Simulation summary

1. Mg4ZnHg3Se2Te6 [Cm]: PBEsol+D3(BJ) (remark: doubtful: it includes the strain energy of another functional's geometry) formation energy referenced to the Pmm2 phases of Mg2Hg2SeTe3 and Mg2Zn2SeTe3 0.213 meV atom⁻¹